Calculated properties

| Crystal | Space group | Method | Result |
|---|---|---|---|
| Ni2Zn3In | P6/mmm | r2SCAN meta-GGA | Zn quadrupolar coupling constant C_Q (absolute value) 25.7 MHz; max. NQR freq. (Zn) 7.68 MHz; EFG V_zz (In) 15.6 ×10²¹ V/m²; η_Q(In) 0.00; In quadrupolar coupling constant C_Q (absolute value) 291 MHz; max. NQR freq. (In) 48.5 MHz |
| sodium scandium fluoride NaSc4F12 | I4/mmm | r2SCAN meta-GGA | Sc quadrupolar coupling constant C_Q (absolute value) 7.32 MHz; max. NQR freq. (Sc) 1.57 MHz |
| Fe(C3H6O)2(SCN)2 | P-1 | r²SCAN+rVV10 | S quadrupolar coupling constant C_Q (absolute value) 35.3 MHz; max. NQR freq. (S) 17.7 MHz |
| La-Ta-Ru compound LaTa2Ru2 | I4/mmm | r2SCAN meta-GGA | Ta quadrupolar coupling constant C_Q (absolute value) 2024 MHz; max. NQR freq. (Ta) 434 MHz; EFG V_zz (Ru) -9.41 ×10²¹ V/m²; η_Q(Ru) 0.00; Ru quadrupolar coupling constant C_Q (absolute value) 105 MHz; max. NQR freq. (Ru) 31.4 MHz |
| KTaTeO6 | P-31c | r2SCAN meta-GGA | O quadrupolar coupling constant C_Q (absolute value) 5.76 MHz; max. NQR freq. (O) 1.72 MHz |
| La-Cu-In compound La2Cu2In | Cmmm | r2SCAN meta-GGA | Cu quadrupolar coupling constant C_Q (absolute value) 35.9 MHz; max. NQR freq. (Cu) 18.3 MHz; EFG V_zz (In) 10.7 ×10²¹ V/m²; η_Q(In) 0.32; In quadrupolar coupling constant C_Q (absolute value) 200 MHz; max. NQR freq. (In) 33.1 MHz |
| strontium calcium magnesium arsenide SrCaMgAs2 | Cmc2_1 | r²SCAN+rVV10 | Ca quadrupolar coupling constant C_Q (absolute value) 1.66 MHz; max. NQR freq. (Ca) 0.356 MHz; EFG V_zz (Mg) 0.98 ×10²¹ V/m²; η_Q(Mg) 0.74; Mg quadrupolar coupling constant C_Q (absolute value) 4.72 MHz; max. NQR freq. (Mg) 1.30 MHz |
| plutonium manganese beryllium hydride PuMnBe2H8 | P-31m | r2SCAN meta-GGA | Be quadrupolar coupling constant C_Q (absolute value) 0.765 MHz; max. NQR freq. (Be) 0.382 MHz |
| copper nickel gallium sulfide Cu2NiGaS4 | I-42m | r2SCAN meta-GGA | Ni quadrupolar coupling constant C_Q (absolute value) 18.2 MHz; max. NQR freq. (Ni) 9.72 MHz; EFG V_zz (Ga) 0.86 ×10²¹ V/m²; η_Q(Ga) 0.41; Ga quadrupolar coupling constant C_Q (absolute value) 3.55 MHz; max. NQR freq. (Ga) 1.83 MHz |
| cesium hydrosulfide | I4/m | r²SCAN+rVV10 | S quadrupolar coupling constant C_Q (absolute value) 29.3 MHz; max. NQR freq. (S) 14.6 MHz |
| calcium nickel palladium boride Ca3Ni6PdB2 | R-3m | r2SCAN meta-GGA | Pd quadrupolar coupling constant C_Q (absolute value) 236 MHz; max. NQR freq. (Pd) 70.8 MHz; EFG V_zz (B) -0.44 ×10²¹ V/m²; η_Q(B) 0.00; B quadrupolar coupling constant C_Q (absolute value) 0.435 MHz; max. NQR freq. (B) 0.218 MHz |
| MnTa2(P2O7)3 | P2_1/c | r²SCAN+U | Ta quadrupolar coupling constant C_Q (absolute value) 362 MHz; max. NQR freq. (Ta) 71.4 MHz |
| zirconium zinc silicide ZrZnSi | P-6m2 | r2SCAN meta-GGA | Zn quadrupolar coupling constant C_Q (absolute value) 0.322 MHz; max. NQR freq. (Zn) 0.097 MHz; EFG V_zz (Si) -0.21 ×10²¹ V/m²; η_Q(Si) 0.00 |
| lithium zinc fluoride LiZnF4 | P2_1/c | r2SCAN meta-GGA | Zn quadrupolar coupling constant C_Q (absolute value) 14.5 MHz; max. NQR freq. (Zn) 4.30 MHz |
| zirconium tantalum arsenide ZrTaAs | Pnma | r2SCAN meta-GGA | Ta quadrupolar coupling constant C_Q (absolute value) 1143 MHz; max. NQR freq. (Ta) 238 MHz; EFG V_zz (As) 4.19 ×10²¹ V/m²; η_Q(As) 0.72; As quadrupolar coupling constant C_Q (absolute value) 31.5 MHz; max. NQR freq. (As) 17.1 MHz |
| Hf-Nb-Al compound Hf2Nb2Al3 | P6/mmm | r2SCAN meta-GGA | Nb quadrupolar coupling constant C_Q (absolute value) 61.2 MHz; max. NQR freq. (Nb) 10.2 MHz; EFG V_zz (Al) -1.21 ×10²¹ V/m²; η_Q(Al) 0.38; Al quadrupolar coupling constant C_Q (absolute value) 4.28 MHz; max. NQR freq. (Al) 1.25 MHz |
| C6H7ClCoN2O3 | P2_1/c | r²SCAN+rVV10 | Cl quadrupolar coupling constant C_Q (absolute value) 14.9 MHz; max. NQR freq. (Cl) 7.45 MHz |
| radium cadmium antimonide RaCd2Sb2 | P-3m1 | r²SCAN+rVV10 | Sb quadrupolar coupling constant C_Q (absolute value) 67.9 MHz; max. NQR freq. (Sb) 20.4 MHz |
| RbThBS4 | P2_1/m | r2SCAN meta-GGA | Th quadrupolar coupling constant C_Q (absolute value) 1968 MHz; max. NQR freq. (Th) 531 MHz; EFG V_zz (B) 0.31 ×10²¹ V/m²; η_Q(B) 0.37; B quadrupolar coupling constant C_Q (absolute value) 0.302 MHz; max. NQR freq. (B) 0.155 MHz |
| Tl2MoO2F4 | Ama2 | r2SCAN meta-GGA | O quadrupolar coupling constant C_Q (absolute value) 3.41 MHz; max. NQR freq. (O) 1.01 MHz |
| Sc-Ru-In compound Sc3Ru2In3 | P-62m | r2SCAN meta-GGA | Ru quadrupolar coupling constant C_Q (absolute value) 70.6 MHz; max. NQR freq. (Ru) 21.2 MHz; EFG V_zz (In) -12.9 ×10²¹ V/m²; η_Q(In) 0.88; In quadrupolar coupling constant C_Q (absolute value) 241 MHz; max. NQR freq. (In) 37.5 MHz |
| Rb2Mg3GeAs4 | C222 | r²SCAN+rVV10 | Ge quadrupolar coupling constant C_Q (absolute value) 3.42 MHz; max. NQR freq. (Ge) 0.570 MHz; EFG V_zz (As) 21.9 ×10²¹ V/m²; η_Q(As) 0.27; As quadrupolar coupling constant C_Q (absolute value) 165 MHz; max. NQR freq. (As) 83.3 MHz |
| C13H20ClGaN2O2 | P-1 | r²SCAN+rVV10 | Cl quadrupolar coupling constant C_Q (absolute value) 28.2 MHz; max. NQR freq. (Cl) 14.2 MHz |
| BaAsN | P-6m2 | r²SCAN+rVV10 | N quadrupolar coupling constant C_Q (absolute value) 3.66 MHz; max. NQR freq. (N) 2.75 MHz |
| Hf-Zr-Zn-In compound HfZrZn2In | Amm2 | r2SCAN meta-GGA | Zr quadrupolar coupling constant C_Q (absolute value) 33.3 MHz; max. NQR freq. (Zr) 9.72 MHz; EFG V_zz (In) 10.2 ×10²¹ V/m²; η_Q(In) 0.79; In quadrupolar coupling constant C_Q (absolute value) 190 MHz; max. NQR freq. (In) 29.9 MHz |
| Mg4Zn3In | P4/mmm | r2SCAN meta-GGA | In quadrupolar coupling constant C_Q (absolute value) 8.14 MHz; max. NQR freq. (In) 1.36 MHz |
| Ti2NbAl3 | Cmmm | r2SCAN meta-GGA | Nb quadrupolar coupling constant C_Q (absolute value) 32.3 MHz; max. NQR freq. (Nb) 5.37 MHz |
| Sr-Ag-Zn compound SrAg2Zn | Cmcm | r2SCAN meta-GGA | Zn quadrupolar coupling constant C_Q (absolute value) 4.21 MHz; max. NQR freq. (Zn) 1.25 MHz |
| barium rhodium copper nitride Ba2RhCuN | P4/mmm | r²SCAN+rVV10 | N quadrupolar coupling constant C_Q (absolute value) 1.87 MHz; max. NQR freq. (N) 1.40 MHz |
| cesium gold oxide CsAuO2 | Cmcm | r2SCAN meta-GGA | O quadrupolar coupling constant C_Q (absolute value) 8.79 MHz; max. NQR freq. (O) 2.57 MHz |
| Rb2NaTl3Cl6 | C2/m | r²SCAN+rVV10 | Na quadrupolar coupling constant C_Q (absolute value) 1.25 MHz; max. NQR freq. (Na) 0.635 MHz |
| C8H10Br2MnN4O2 | C2/c | r²SCAN+rVV10 | O quadrupolar coupling constant C_Q (absolute value) 9.14 MHz; max. NQR freq. (O) 2.50 MHz; EFG V_zz (Br) 9.76 ×10²¹ V/m²; η_Q(Br) 0.47; Br quadrupolar coupling constant C_Q (absolute value) 72.9 MHz; max. NQR freq. (Br) 37.7 MHz |